Crystal  Symmetry  Case  Functional  Remark  Result
anatase O2Ti  -  point defect Ni_{Ti}, spin magnetic moments of 1 and 2 μB in charge states -1 and -2, respectively  HSE06 hybrid DFT  -  trap level Et − Ev (-/2-) 1.56 eV; trap depth Ec − Et (-/2-) 2.12 eV
Zn2SnO4  P4122  interstitial Pd  G0W0@r2SCAN + r2SCAN relaxation energies  a lower state may be missing; less sure for a partly filled d or f shell; an unsure finite-size correction; the host's gap may be too narrow; not converged with the cell's size; not checked against measurements  trap level Et − Ev (4+/3+) 0.87 eV
rhombohedral perovskite AlLaO3  -  point defect Cr_{Al}, most favourable atomic arrangement for each defect charge  r2SCAN meta-GGA  not checked against measurements  trap level Et − Ev (2+/+) 0.29 eV
zircon-type O4SiZr  -  point defect Ru_{Si}  r2SCAN with HSE06 band edges  less sure for a partly filled d or f shell; a charge may not be stable; the host's gap may be too narrow  trap level Et − Ev (-/2-) 5.09 eV; trap depth Ec − Et (-/2-) 1.36 eV; trap level Et − Ev (2-/3-) 5.11 eV; trap depth Ec − Et (2-/3-) 1.33 eV
rhombohedral BaO3Ti  R3m, no. 160  point defect Be_{Ti}  r2SCAN with HSE06 band edges  the host's gap is unsure; the carriers probably lie mostly on the host's atoms  trap level Et − Ev (2+/+) 0.93 eV; trap depth Ec − Et (2+/+) 3.03 eV
a-SiO2 (1 OH : 6 Si) with a single Ni interstitial  -  averaged over the lowest-energy site in each cell  DD-PBE0 on r2SCAN geometries  not checked against measurements; the glass is a bond-switching model  trap level Et − Ev (2+/+) 5.16 eV; trap level Et − Ev (+/0) 6.21 eV; trap level Et − Ev (0/-) 8.49 eV
Mo-site Ag in free-standing 2H-MoTe2 single layer  -  -  HSE06 hybrid DFT  the defect holds the carrier little better than the perfect sheet does; such values missed their lab check  trap level Et − Ev (-/2-) 1.66 eV; trap depth Ec − Et (-/2-) -0.09 eV; vacuum-aligned ε(-1/-2) -3.55 eV
HfO4Zr  Cmmm, no. 65  point defect Mn_{i}  HSE06 hybrid DFT  a lower state may be missing; less sure for a partly filled d or f shell; the host's gap may be too narrow; this method missed its lab check  trap level Et − Ev (+/0) 4.99 eV; trap depth Ec − Et (+/0) 0.37 eV
monoclinic HfO2  -  Li_{i}–Sn_{Hf} center, total magnetization (μB): 1 for q = 0, 0 for q = -1, metastable minimum for q = 0  HISS  one charge is never the lowest (negative U); this method missed its lab check  trap level Et − Ev (0/-) 4.70 eV; trap depth Ec − Et (0/-) 1.87 eV
ZnTe  F-43m  vacancy of Te next to a vacancy of Te, in its lowest form at each charge  DD-r2SCAN  the pair may not be bound; not checked against measurements  trap level Et − Ev (4+/2+) 0.24 eV; dε(+4/+2)/dP, referenced to the VBM -152 meV/GPa; pressure coefficient of EC − ε(+4/+2) 257 meV/GPa
Ta3N5  Cmcm  Ag on Ta's site, on the 8f site with 6 N neighbours at a mean 2.09 Å  G0W0@r2SCAN + r2SCAN relaxation energies  less sure for a partly filled d or f shell; not converged with the cell's size; not checked against measurements  trap level Et − Ev (4+/2+) 0.07 eV; trap level Et − Ev (2+/2-) 1.20 eV
LiNbO3-type LiO3Ta  -  point defect Pt_{Li}  DD-RSH-CAM  spin-orbit coupling matters here, and is left out; less sure for a partly filled d or f shell; an unsure finite-size correction; a charge may not be stable; the carriers may be the host's own  trap level Et − Ev (6+/5+) 1.21 eV; trap depth Ec − Et (6+/5+) 5.33 eV
cubic BAs  F-43m  As on B's site, net spin 0 μB at charge +2 and 1 μB at charge +1  DD-r2SCAN  -  trap level Et − Ev (2+/+) 0.80 eV; trap depth Ec − Et (2+/+) 1.08 eV
beta-Ga2O3  C2/m, no. 12  v_{O}–Ca_{Ga} center, most favourable atomic arrangement for each defect charge  HSE06 hybrid DFT  its two charges lie on unlike sites or axes; not checked against measurements  trap level Et − Ev (2+/+) 0.36 eV; dε(+2/+1)/dP, referenced to the VBM 27 meV/GPa; pressure coefficient of EC − ε(+2/+1) 19 meV/GPa
cubic diamond (C)  -  point defect Cd_{C}, spin magnetic moments of 3 and 2 μB in charge states +1 and 0, respectively  r2SCAN meta-GGA  this method missed its lab check  trap level Et − Ev (+/0) 1.20 eV; trap depth Ec − Et (+/0) 3.16 eV
2H-Se2W  P63/mmc, no. 194  point defect v_{W}, total magnetization (μB): 2 for q = 0, 3 for q = -1, metastable minimum for q = 0  HSE06 hybrid DFT  the spin is unsure  trap level Et − Ev (0/-) 0.41 eV; trap depth Ec − Et (0/-) 1.02 eV